formula	symmetry	case	functional	remark	result
trigonal Mo$_{3}$Si$_{5}$C$_{8}$	P3m1	ε$_{biax}$ = +2% in the (10$\bar{1}$0) plane, all other strains zero	r2SCAN meta-GGA	-	density of states within about 0.4 eV of the Fermi level 0.386 states/eV per atom; energy relative to the unstrained cell 14.65 meV/atom; mean in-plane stress, positive in tension 9.942 GPa
WO3	P4/nmm	-	PET-MAD-S 1.6 (machine-learned potential)	without LO-TO splitting	top optical phonon 1023 cm⁻¹
TiCl2	Fm-3m	-	SevenNet-l3i5 (machine-learned potential)	-	volume 21.0 Å³ per atom
monoclinic Ge$_{4}$SSe$_{3}$	Pm	-	DFT-LDA	doubtful	hole mass (harmonic mean over directions) 0.558 m_e